DFT results

Q: What does PET-OMat-S (machine-learned potential) give for a germanium atom occupying a gallium lattice site (GeGa) in GaAlO3 (R32) (on 1 of 8 sublattice sites)?
A: The substitutional energy is 1.9 eV.

Q: What does DFT-LDA give for a two-dimensional (2D) nanosheet of NiBNBi (P4/nmm) (2-layer stack)?
A: The cleaving energy is 0.5 J/m².